DFT results

1. GaAlWO6 [P-31c]: DFT (PBEsol) CBM effective mass 1.05 m_e
2. Ca3ZnO4 [I4/mmm]: TASK CBM effective mass 0.44 m_e
3. SiSbTe3 [R-3]: DFT-LDA CBM effective mass 0.10 m_e
4. Hg3ZnSe3Te [R3m]: HSE06 hybrid DFT CBM effective mass 0.03 m_e
5. SrCaNI [R-3m]: AM05 CBM effective mass 0.52 m_e
6. HgSb2Se2Cl2 [C2/m]: r2SCAN meta-GGA CBM effective mass 0.21 m_e
7. SrYAgSe3 [Cmcm]: BEEF-vdW CBM effective mass 0.72 m_e
8. RbLiCdS2 [I-4m2]: DFT (PBEsol) CBM effective mass 0.24 m_e